DFT results

Compound; System; Method; Remark; Result
(101)-oriented α-cristobalite SiO2 with a single-silanol surface concentration of 4.9 × 10¹⁴ cm⁻²; "C atom (in C3H10N, which has no bond to the surface; bonded to 3 H and C) of reacted HNEtMe (turned into C3H10N (with H from the slab, with no bond to the surface)), at a coverage of 0.61/nm²"; r2SCAN+rVV10; other products may be lower; "bond distance R(C–H) 1.09 angstrom; C-C bond distance 1.51 angstrom; height relative to the topmost heavy atom of the surface before adsorption 1.9 angstrom"
bare α-Al2O3 (0001) substrate; "C atom (bonded to 3 H and Pt; one of 3 alike) of intact adsorbed Pt(MeCp)Me3, at a coverage of 0.73/nm²"; r2SCAN+rVV10; -; "bond distance R(C–H) 1.09 angstrom; bond distance R(C–Pt) 2.05 angstrom; height relative to the topmost heavy atom of the surface before adsorption 5.7 angstrom"
Ru(0001)-p(2×2)-O (θ = 1/4, hcp sites); C atom (bonded to 2 H, C and S) of intact adsorbed BuSH, at a coverage of 0.99/nm²; r2SCAN+rVV10; -; "bond distance R(C–H) 1.09 angstrom; C-C bond distance 1.52 angstrom; bond distance R(C–S) 1.84 angstrom; height relative to the topmost heavy atom of the surface before adsorption 2.3 angstrom"
Ir(111), with a quarter layer of O in fcc hollows (2×2); "C atom (in CH3Zn; bonded to 3 H and Zn) of reacted ZnMe2 (split into CH3Zn (on Ir) and CH3 (on Ir)), coverage 0.98 per nm²"; r2SCAN+rVV10; other products may be lower; "bond distance R(C–H) 1.09 angstrom; bond distance R(C–Zn) 1.93 angstrom; height relative to the topmost heavy atom of the surface before adsorption 2.9 angstrom"
monoclinic HfO2(-111) hydroxylated to 2.3 bridged and 2.3 terminal OH groups/nm²; "C atom (bonded to H and 2 N; C-N 1.33 Å) of intact adsorbed 1,2,4-triazole, at a coverage of 0.76/nm²"; r2SCAN+rVV10; -; "bond distance R(C–H) 1.08 angstrom; height relative to the topmost heavy atom of the surface before adsorption 2.3 angstrom"
Mo(110), with half a layer of O in threefold hollows (2×1); "C atom (bonded to H and 2 C; one of 5 alike) of intact adsorbed benzaldehyde, coverage 0.89 per nm²"; r2SCAN+rVV10; -; "bond distance R(C–H) 1.08 angstrom; C-C bond distance 1.39 angstrom; height relative to the topmost heavy atom of the surface before adsorption 3.0 angstrom"
Si(100)(2×1) with 0.5 ML OH and 0.5 ML H paired on each dimer, with OH confined to one side of the row; "C atom (in a molecule with no bond to the surface; bonded to 3 H and C; one of 2 alike) of intact adsorbed iPrOH, at a coverage of 0.85/nm²"; r2SCAN+rVV10; -; "bond distance R(C–H) 1.09 angstrom; C-C bond distance 1.51 angstrom; height relative to the topmost heavy atom of the surface before adsorption 2.3 angstrom"
bare W(110); C atom (bonded to H, N and C) of intact adsorbed pyridine, coverage 0.88 per nm²; r2SCAN+rVV10; -; "bond distance R(C–H) 1.09 angstrom; bond distance R(C–N) 1.38 angstrom; C-C bond distance 1.45 angstrom; height relative to the topmost heavy atom of the surface before adsorption 2.2 angstrom"
uncovered (111) face of CoSi2 with a terminal silicon–cobalt–silicon trilayer; C atom (bonded to 2 H and 2 C) of intact adsorbed EtCOOH, at a coverage of 0.91/nm²; r2SCAN+rVV10; at best metastable, as a reacted form is lower; "bond distance R(C–H) 1.10 angstrom; minimum C–C bond length 1.49 angstrom; longest C–C bond 1.52 angstrom; height relative to the topmost heavy atom of the surface before adsorption 4.1 angstrom"
bare RuAl(110); "C atom (bonded to H, 2 C and Ru, and to Ru of the surface; one of 2 alike) of intact adsorbed (benzene)(1,3-cyclohexadiene)ruthenium, coverage 1.00 per nm²"; r2SCAN+rVV10; "partly dissociated, with a bond stretched by over 18%; at best metastable, as a reacted form is lower"; "bond distance R(C–H) 1.19 angstrom; minimum C–C bond length 1.43 angstrom; longest C–C bond 1.46 angstrom; bond distance R(C–Ru) 2.10 angstrom; r(C_ads–Ru_surf) 2.24 angstrom; height relative to the topmost heavy atom of the surface before adsorption 2.3 angstrom"